DFT results

1. Pd diffusion in bulk hcp Ru: DFT-PBEsol (remark: the same calculation in r2SCAN missed its lab check) substitutional Pd energy relative to the most stable Pd site there 0.00 eV, energy of the Pd_Ru–v_Ru pair above the most favourable Pd configuration there 2.83 eV